Calculations on a parallel-oriented BN bilayer during a lateral shift of its top layer from Ab Bc to Ab Ca stacking (out-of-plane pressure of 1 GPa, stacking labeled bottom to top, anions in uppercase) with rev-vdW-DF2 (remark: the same calculation in r2SCAN+rVV10 missed its lab check; sensitive to the choice of valence shells) yield a shear soliton width (Frenkel-Kontorova model) of 6.08 nm.

With optB86b-vdW, we obtain for a ZrSe<sub>2</sub> bilayer with antiparallel layers shifting laterally from AbC AcB to AbC BaC stacking order (biaxial strain ε = +4%, site order: bottom to top, uppercase = anion) (remark: the same calculation in r2SCAN+rVV10 missed its lab check; sensitive to the choice of valence shells) a shear soliton width (Frenkel-Kontorova model) of 4.16 nm.

Calculations on a HfSe<sub>2</sub> bilayer with antiparallel layers shifting laterally from AbC AcB to AbC BaC stacking order (biaxial strain ε = -4%, site order: bottom to top, uppercase = anion) with LDA (remark: the same calculation in r2SCAN+rVV10 missed its lab check; rough, as the gap is nearly or fully closed) yield a shear soliton width (Frenkel-Kontorova model) of 3.96 nm.

Calculations on bilayer α-In<sub>2</sub>Se<sub>3</sub> (tetrahedral sides facing each other) sliding from AcBbA BcCaB to AcBbA CaAbC stacking (biaxial strain ε = -1%, site order: bottom to top, uppercase = anion) with rev-vdW-DF2 (remark: the same calculation in r2SCAN+rVV10 missed its lab check; a layer's own planes slip at some shifts, so it may keep its form only by symmetry; sensitive to the choice of valence shells) yield a shear soliton width (Frenkel-Kontorova model) of 3.57 nm.

Calculations on an antiparallel bilayer of HfS2 sliding from AbC AcB to AbC BaC stacking (under a vertical pressure of 4 GPa, sites lettered from the bottom, anions in capitals) with rev-vdW-DF2 (remark: the same calculation in r2SCAN+rVV10 missed its lab check; sensitive to the choice of valence shells) yield a shear soliton width (Frenkel-Kontorova model) of 2.84 nm.

Calculations on an antiparallel bilayer of PtS2 sliding from AbC AcB to AbC BaC stacking (under a vertical pressure of 2 GPa, sites lettered from the bottom, anions in capitals) with LDA (remark: the same calculation in r2SCAN+rVV10 missed its lab check) yield a shear soliton width (Frenkel-Kontorova model) of 2.18 nm.

Calculations on R-stacked bilayer WS<sub>2</sub> sliding from the AbA BcB to the AbA CaC configuration (out-of-plane pressure of 0.5 GPa, stacking labeled bottom to top, anions in uppercase) with rev-vdW-DF2 (remark: the same calculation in r2SCAN+rVV10 missed its lab check; sensitive to the choice of valence shells) yield a shear soliton width (Frenkel-Kontorova model) of 3.84 nm.

With optB86b-vdW, we obtain for R-stacked bilayer WSe<sub>2</sub> sliding from the AbA BcB to the AbA CaC configuration (out-of-plane pressure of 2 GPa, stacking labeled bottom to top, anions in uppercase) (remark: the same calculation in r2SCAN+rVV10 missed its lab check; sensitive to the choice of valence shells) a shear soliton width (Frenkel-Kontorova model) of 3.08 nm.